{"compound": "molybdenum", "space_group": "Im-3m", "lab value": "shear modulus 120 GPa (bcc), Young's modulus 317 GPa (polycrystal, as-rolled), C11 460 GPa (bcc, single crystal, 298 K), C12 173 GPa (bcc), C44 110 GPa (bcc)", "method": "optB88-vdW", "density of states within about 0.4 eV of the Fermi energy [states/eV per atom]": 0.667, "G_VRH [GPa]": 114.5, "E_Hill [GPa]": 299.9, "elastic constant C11 [GPa]": 459.1, "elastic constant C12 [GPa]": 164.2, "elastic constant C44 [GPa]": 96.62}
{"compound": "GeSi7", "space_group": "R3", "system": "Ga substituting for Ge, 1 in 4", "method": "PBEsol", "density of states within about 0.4 eV of the Fermi energy [states/eV per atom]": 0.143}
{"compound": "ordered Sn0.1Ge0.9", "space_group": "Cm", "method": "PBEsol", "density of states within about 0.4 eV of the Fermi energy [states/eV per atom]": 0.066}
{"compound": "Pt3S2Se4", "space_group": "P3m1", "system": "neutral missing S atom (site 1 of 2), simulation box of 36 atoms", "method": "r2SCAN", "density of states within about 0.4 eV of the Fermi energy [states/eV per atom]": 0.224}
{"compound": "HfTi3Si8", "space_group": "Amm2", "method": "SCAN", "density of states within about 0.4 eV of the Fermi energy [states/eV per atom]": 0.254}
{"compound": "TiTaAl6", "space_group": "P4/mmm", "system": "Hf on the Ta site, 1/4 substitution", "method": "r2SCAN", "density of states within about 0.4 eV of the Fermi energy [states/eV per atom]": 0.311}
{"compound": "TaSiC2", "space_group": "R3m", "system": "neutral missing C atom (next to 3 Si and 1 Ta), simulation box of 28 atoms", "method": "PBEsol", "density of states within about 0.4 eV of the Fermi energy [states/eV per atom]": 0.358}
{"compound": "Sr5Si2Se", "space_group": "P4/mmm", "system": "La on the Sr site (4-fold site), x_La = 20%", "method": "r2SCAN+rVV10", "density of states within about 0.4 eV of the Fermi energy [states/eV per atom]": 0.569}
{"compound": "ordered Hf0.5Zr0.5C", "space_group": "R-3m", "system": "neutral Zr on the Hf site, simulation box of 28 atoms", "method": "PBE", "density of states within about 0.4 eV of the Fermi energy [states/eV per atom]": 0.156}
{"compound": "Ti2CN", "space_group": "R-3m", "method": "PBE", "density of states within about 0.4 eV of the Fermi energy [states/eV per atom]": 0.306}
{"compound": "4H(b)-tantalum diselenide", "method": "r2SCAN", "remark": "doubtful", "density of states within about 0.4 eV of the Fermi energy [states/eV per atom]": 0.509}
{"compound": "Hf2CSn MAX phase", "space_group": "P6_3/mmc", "system": "neutral missing Hf atom, simulation box of 32 atoms", "method": "LAK", "remark": "doubtful", "density of states within about 0.4 eV of the Fermi energy [states/eV per atom]": 0.280}
{"compound": "B1 zirconium nitride", "system": "B on the N site, x_B = 6.25%", "method": "PBEsol", "density of states within about 0.4 eV of the Fermi energy [states/eV per atom]": 0.316}
{"compound": "hexagonal MnNiGe", "method": "PBE", "density of states within about 0.4 eV of the Fermi energy [states/eV per atom]": 0.674, "electron spin polarization in an energy window around E_F [%]": -16.40, "highest spin moment of any atom [Bohr magnetons]": 2.753}
{"compound": "Na2PtAs2", "space_group": "Cmcm", "method": "PBE", "density of states within about 0.4 eV of the Fermi energy [states/eV per atom]": 0.221}
{"compound": "Pb3Si2C3", "system": "As substituting for Pb (next to 1 C) in a sheet, 8.33% As", "method": "PBEsol", "density of states within about 0.4 eV of the Fermi energy [states/eV per atom]": 0.198}